At the RPBE level, Zn diffusion in bulk hcp Ru (remark: the same calculation in r2SCAN missed its lab check) shows an excess energy of Zn on a substitutional site over the most favorable Zn configuration there of 0.00 eV and a substitutional zinc–ruthenium vacancy pair energy relative to the most stable zinc state there of 2.38 eV.